{"formula": "davidlloydite (Zn3(AsO4)2·4H2O)", "xc": "r2SCAN meta-GGA", "shear modulus μ [GPa]": 25.2, "Young modulus [GPa]": 65.2, "Poisson ratio": 0.30, "crystallographic density D_x [g/cm^3]": 3.73, "bulk modulus (K) [GPa]": 48.5, "universal anisotropy index A^U": 0.96}